PBE0-D3(BJ)/SMD//B3LYP-D4 gives the Si–Si bond-breaking reaction in H2O solution between the NH$_{2}$O⁻ anion and a corner SiF-Si unit of the H-saturated Si10 cage representing a silicon (111) facet (3 further explicit waters, etchant at 1 mol/L, an alternative to the lowest path found, associative path) (remark: this method missed its lab check; rough, as a constrained structure stands in for a saddle) a Gibbs energy barrier at 25 °C (largest rise from the reactants or any minimum reached first) of 54.6 kJ/mol.

PBEsol ΔSCF on HSE06 geometries predicts that a C atom (bonded to 4 Si at 1.83 to 1.91 Å; 2.2 Å from the defect's centre; 2.2 Å into the 4H-SiC from the interface) at interstitial H (charge -1; 3.7 Å into the 4H-SiC from the interface) in a stack of SiO$_{2}$/4H-SiC(11-20) structure after nitridation (remark: atoms' shifts narrowly missed their lab check; one small model of the interface) has a core-level C 1s binding-energy shift (relative to the same atom without the defect) of -0.62 eV, an initial-state part of the C 1s shift (relative to the same atom without the defect) of -0.60 eV and a final-state (screening) part of the C 1s shift (relative to the same atom without the defect) of -0.02 eV.

LAK on r2SCAN geometries predicts that an In atom (bonded to 5 O; 2.64 Å from the defect) at interstitial H (charge -1; as a hydroxyl; nearest metals In at 2.6 Å, In at 2.7 Å, In at 2.7 Å, In at 3.0 Å and In at 3.1 Å) in In-Zn-O in the amorphous phase (In:Zn at. ratio 5:1) (remark: such values missed their lab check, which had only other elements; a learned potential made the glass; it may ionize in a larger cell; metals trap two of the electrons, and in HSE06 such forms are almost never as stable as charge +1; includes a lasting rearrangement of the glass) has a quadrupole coupling C_Q of ¹¹⁵In of -227 MHz.

PBEsol on r2SCAN geometries gives vacancy-mediated migration of tungsten in ruthenium aluminide (Pm-3m) (starting from W on Ru's site and a vacancy of Ru, whose lowest pair has W moved to Al's site) (remark: the same calculation in r2SCAN missed its lab check; an upper bound) an activation energy of diffusion at a fixed vacancy concentration of 2.03 eV.

ωB97M-V without VV10//ωB97X-D3(BJ) gives gaseous As(iPr)3 (name: triisopropylarsine) (remark: not checked against measurements) a mean static electronic polarizability of 21.8 Å³.

DD-PBE0 on HSE06 geometries gives a lithium-for-aluminum substitution neighboring a sulfur-for-nitrogen substitution in wurtzite aluminum nitride (P6$_{3}$mc) (charge +1, spin 1, about Cs symmetry, nucleus: Al with 4 N at 1.86 to 1.93 Å, 1.93 Å from the atom with the most spin, mean of 2 alike) (remark: the isotropic part lacks core polarization) an isotropic ²⁷Al hyperfine coupling a of -11.2 MHz and an axial ²⁷Al hyperfine coupling b (A∥ = a + 2b) of 1.17 MHz.

PBEsol gives Fe solute at the Σ3 (111)[1-10] STGB in fcc Cu (one solute atom per 0.66 nm²) (remark: only its sign in r2SCAN was checked against measurements) a Rice-Wang change in the work of separation per solute atom (negative if embrittling) (solute at its most stable site on either fracture surface) of 0.02 eV.

r2SCAN predicts that a molybdenum-for-lead substitution in antiferroelectric PZO (on the 4h site with 8 O neighbours at a mean 2.73 Å) (remark: this charge state isn't settled) has a distance from the Mo atom to its nearest neighbour, O (charge +1) of 2.08 Å, a displacement of the Mo atom from the lattice site (charge +1) of 0.76 Å, a distance from the Mo atom to its nearest neighbour, O (charge 0) of 2.08 Å, a displacement of the Mo atom from the lattice site (charge 0) of 1.19 Å, a distance from the Mo atom to its nearest neighbour, O (charge -1) of 2.08 Å and a displacement of the Mo atom from the lattice site (charge -1) of 1.25 Å.

r2SCAN+rVV10//rev-vdW-DF2 gives the reaction Ta(CH3)NCl2* → TaNCl2* + CH3* on N-terminated ε-TaN(10-11) (remark: this method puts whole depositions too far uphill) a reaction energy (each species adsorbed separately) of -0.59 eV.

r2SCAN on HSE06 geometries gives Ge on Si's site next to Sn on Si's site in alpha-quartz SiO2 (P3221) (charge -1, spin 1/2, about C1 symmetry, nucleus: O with 1 Si at 1.59 Å and 1 Sn at 2.02 Å, 2.02 Å from the atom with the most spin) (remark: a lower, rearranged state exists; the sign means little, as η is near 1) a quadrupole coupling eQVzz/h of ¹⁷O of 3.58 MHz.

DD-RSH-CAM predicts that a chromium-for-arsenic substitution in monoclinic arsenic selenide (P2$_{1}$/c) (on the 4e site with 3 Se neighbours at a mean 2.42 Å) (remark: this method missed its lab check on levels) has a zero phonon line (electron capture at charge 0) of 1.19 eV, a relaxation energy (electron capture at charge 0) of 0.33 eV, a mean phonon energy (electron capture at charge 0) of 25 meV, a lower bound on the Huang Rhys factor (electron capture at charge 0) of 13.5, a classical barrier to nonradiative capture (electron capture at charge 0) of 0.56 eV and an emission peak if radiative (electron capture at charge 0) of 0.86 eV.

r2SCAN gives a ruthenium-for-silicon substitution in silicon carbodiimide nitride (Aea2) (remark: this charge state isn't settled) a Bader charge of the Ru atom (defect charge +2) of 1.67 e, a Bader charge of the Ru atom (defect charge -2) of 0.97 e and a Bader charge of the Ru atom (defect charge -3) of 0.86 e.

r2SCAN+rVV10 predicts that a wurtzite-phase Zn$_{0.67}$Mg$_{0.33}$O (0001) layer between two grounded Al-terminated IrAl (001) contacts (8 cation planes thick, ordered alloy with zigzag chains of the rarer cation, CsCl-type IrAl strained to fit the film, single domain, at the interface that the polarization points toward) (remark: not checked against measurements; the electrode is strained by up to 6.2%; an interface reacted; the film reconstructed here) has an areal density of contacts from the film's Mg to the electrode's Al of 3.7 per nm², a shortest length of contacts from the film's Mg to the electrode's Al of 2.93 Å and a mean length of contacts from the film's Mg to the electrode's Al of 3.02 Å.

r2SCAN gives a scandium-for-silicon substitution in zincblende GeSi (remark: this charge state isn't settled) a distance from the Sc atom to its nearest neighbour, Ge (charge 0) of 2.57 Å, a displacement of the Sc atom from the lattice site (charge 0) of 0.59 Å, a distance from the Sc atom to its nearest neighbour, Ge (charge -1) of 2.54 Å and a displacement of the Sc atom from the lattice site (charge -1) of 0.26 Å.

r2SCAN predicts that a Ga atom (bonded to 4 O; to 5 O without the defect; 2.39 Å from the defect) at an O vacancy (charge 0; the missing O was bonded to 3 Ga; nearest metals Ga at 1.5 Å, Ga at 1.7 Å, Ga at 2.4 Å, Ga at 3.1 Å and Ga at 3.4 Å) in Ga-Zn-O in the amorphous phase (Ga:Zn at. ratio 5:1) (remark: not checked against measurements; a learned potential made the glass; with the core hole its sign may differ) has an initial-state Ga 1s binding-energy shift (relative to its element's mean in the defect-free film) of 0.29 eV and an initial-state Ga 1s binding-energy shift (relative to the same atom without the defect) of 0.05 eV.

PBEsol ΔSCF on r2SCAN+rVV10 geometries gives a C atom (in C7H12NOZr; bonded to 3 H and N; one of 2 alike) of the adsorbed product of the step O-Zr(C5H5)(NMe2)2* + H2O → O-Zr(C5H5)(NMe2)(OH)* + HNMe2 (earlier: ZrCp(NMe2)3 binds at O-H and loses NMe2 as HNMe2) on hydroxylated hexagonal La2O3(0001), with 10.0 OH per nm² (coverage 0.83 per nm²) (remark: its lab check passed, but had no case like this; one of several forms of this termination; the surface is metastable, as it has a lower form; the product may have lower forms; a little less sure, as it converged slowly) a core-level C 1s binding energy (from the vacuum level of the adsorbate-free surface, calibrated to one measured line) of 289.11 eV.

r2SCAN predicts that a carbon-for-oxygen substitution neighboring an oxygen vacancy in o-hafnia (Pca2$_{1}$) (charge +3, at a 3-fold site of O and a 4-fold site of O, C1 symmetry) has a bond length C-O (at the defect) of 1.414 Å and a net spin moment of 1 μB.

RPBE on rescaled rev-vdW-DF2 geometries gives interstitial S in the subsurface region of the Si-terminated C49 TiSi$_{2}$(021) surface (axes a < c < b, 1.2 S atoms/nm², most stable site up to 2.37 Å deep) (remark: the same calculation in rev-vdW-DF2 missed its lab check on pure metals; the real surface would probably be partly covered by its own adatoms; a host atom moved far off its site; metastable, as a structure with a displaced host atom lies over 1 eV lower) an absorption energy (S taken from gaseous H2S minus H2, negative if exothermic) of 3.12 eV and an energy relative to S on the surface of 4.59 eV.

optB88-vdW//rev-vdW-DF2 predicts that the reaction C2H5* → C2H4* + H* on Al/Cu-terminated θ-CuAl2(101) (remark: the same calculation in rev-vdW-DF2 missed its lab check) has an activation barrier from the adsorbed reactant of 1.39 eV.

a mean-field microkinetic model on rev-vdW-DF2 (worse than guessing on published processes) predicts that the MeCpRh(CHD) + HCOOH thermal ALD process for Rh on Rh(211) (doses: 10 Pa for 2 s then 100 Pa for 10 s, with 5 s purges, chd: 1,3-cyclohexadiene) (remark: this model missed its lab check; every site acts as a step edge in the model; the precursor already loosens a ligand as it lands; the model has no sink for the precursor's carbon, so any that stays limits growth; no growth of Rh, with solid C favoured; that may be false, as this functional puts deposition too far uphill; not yet steady; a gap in growth may be false, as a full layer can jam in the model) has a net Rh growth per cycle (200 °C) of 0.081 atoms/nm².

RPBE predicts that Mo migration along the hcp Ru (11-23)[1-100] symmetric tilt GB (remark: the same calculation in r2SCAN missed its lab check) has a segregation energy from its most stable site in bulk Ru (negative if bound) of -0.30 eV.

r2SCAN-D4//ωB97X-D3(BJ) gives gaseous YCl3(PMe3) (name: trichloro(trimethylphosphine)yttrium) (remark: not checked against measurements) a vertical ionization energy of 9.48 eV, an adiabatic ionization energy of 8.37 eV, an adiabatic electron affinity of 0.68 eV and an anion vertical detachment energy of 1.22 eV.

RPBE on r2SCAN geometries predicts that vacancy-mediated migration of iridium in tungsten carbide (P-6m2) (on W's site, paired with a vacancy of W) (remark: not checked against measurements) has a solute-vacancy binding energy (positive if they attract) of 0.63 eV.

r2SCAN+rVV10//rev-vdW-DF2 predicts that ZrBr$_{4}$* + AlI$_{2}$* → AlBrI$_{2}$* + ZrBr$_{3}$* on the Al-terminated D023 ZrAl$_{3}$(110) surface (remark: the same calculation in rev-vdW-DF2 missed its lab check; further bonds break past the saddle) has an activation barrier from the separately adsorbed reactants of 0.81 eV.

LDA gives polar orthorhombic HfO$_{2}$ (space group Pca2_1) with 6.25% of the cations replaced by Al and 3.12% of the anions replaced by H (stress-free, one quasi-random Hf30Al2O62H2 cell, single domain, axis 1 the long one and 3 along the polarization as counted from fluorite) (remark: not checked against measurements) a piezoelectric constant d33 of -3.4 pm/V, a piezoelectric constant d31 of -2.2 pm/V, a piezoelectric constant d32 of -2.0 pm/V, a piezoelectric constant d15 of -3.0 pm/V, a piezoelectric constant d24 of 7.4 pm/V and a piezoelectric constant d33,f of a clamped film (along c) of -4.79 pm/V.

HSE06 gives an iridium-for-gallium substitution in 3C-gallium(III) phosphide (in its lowest form at each charge) (remark: the spin is unsure; not checked against measurements) a relaxation volume (charge -1, Fermi level at the valence band top) of -3.2 Å³, a relaxation volume (charge -1, Fermi level at the conduction band bottom) of 0.0 Å³, a slope of the formation energy with tensile biaxial strain in the (001) plane (charge -1, Fermi level at the valence band top) of 20 meV/% and a slope of the formation energy with tensile strain under uniaxial stress along [110] (charge -1, Fermi level at the valence band top) of 10 meV/%.

HSE06 gives an aluminum-for-zirconium substitution neighboring an yttrium-for-zirconium substitution in HZO (Pc) (polar orthorhombic phase, Hf and Zr in alternate (001) planes, charge -1, spin 1/2, about C1 symmetry, nucleus: O with 1 Hf at 2.05 Å, 1 Zr at 2.12 Å and 1 Y at 2.14 Å, 2.93 Å from the atom with the most spin) (remark: this charge is never the stable one) a net p spin on the atom (in its PAW sphere) of 0.018 electrons.

r2SCAN predicts that In on Al's site near the interface of amorphous Al2O3 on amorphous In3GaZn2O8 (1.1 Å into the amorphous Al2O3 from interface 2, at a site bonded to 4 O) (remark: one site in one model; shallow levels aren't counted) has a stable charge across the gap of amorphous In3GaZn2O8 of 0.00 e.

HSE06 gives a boron-for-silicon substitution neighboring a vanadium-for-silicon substitution in 4H-silicon carbide (4H polytype, charge -1, spin 1/2, on the hexagonal site of Si and the quasi-cubic site of Si, about C1 symmetry, nucleus: Si with 4 C at 1.88 to 1.90 Å, 3.01 Å from the atom with the most spin) (remark: the isotropic part lacks core polarization) a principal ²⁹Si hyperfine value (smallest in size) of -20.6 MHz, a principal ²⁹Si hyperfine value (middle in size) of -21.1 MHz and a principal ²⁹Si hyperfine value (largest in size) of -24.3 MHz.

HSE06 gives Sn adsorbed on free-standing monolayer 1T-PtSe$_{2}$ (remark: such sites, shapes and spins missed their lab check) a height of the Sn atom above the sheet's outer atomic plane (charge +1) of 1.55 Å, a Bader charge of the Sn atom (charge +1) of 0.98 e, a net spin moment (charge 0) of 0.0 μB, a distance from the Sn atom to its nearest neighbour, Pt (charge 0) of 2.68 Å, a height of the Sn atom above the sheet's outer atomic plane (charge 0) of 1.36 Å and a Bader charge of the Sn atom (charge 0) of 0.89 e.

transition-state theory with Eckart tunneling on r2SCAN-D4//ωB97X-D3(BJ) gives the gas-phase abstraction Ni(Me-amd)2 + H → Ni(CH3NC(CH3)NCH2)(Me-amd) + H2 (Me-amd: N,N'-dimethylacetamidinate) (remark: not checked against measurements; spin-contaminated) a log10 of the rate constant in cm³ molecule⁻¹ s⁻¹ (100 °C, high-pressure limit) of -8.7, a log10 of the rate constant in cm³ molecule⁻¹ s⁻¹ (200 °C, high-pressure limit) of -8.6, a log10 of the rate constant in cm³ molecule⁻¹ s⁻¹ (300 °C, high-pressure limit) of -8.6 and a log10 of the rate constant in cm³ molecule⁻¹ s⁻¹ (400 °C, high-pressure limit) of -8.5.

RPBE gives C trapped at a vacancy in Co (P63/mmc) (ferromagnetic, C next to 5 Co, including the vacancy's formation, C taken from CH4 with release of H2) (remark: not checked against measurements) a solution energy (without zero-point energy) of 3.74 eV and a solution energy (with zero-point energy) of 3.19 eV.